At the r2SCAN level, a Zn atom (bonded to 5 O; 3.60 Å from the defect) at interstitial H (charge +1; as a hydroxyl; nearest metals Ga at 2.4 Å, In at 2.6 Å, In at 2.8 Å, Zn at 2.9 Å and Ga at 3.1 Å) in amorphous InGaZnO4 (cooled at 270 K/ps) (remark: such values missed their lab check; a learned potential made the glass) shows a quadrupole coupling C_Q of ⁶⁷Zn of 28.0 MHz and a field-gradient asymmetry η of 0.56.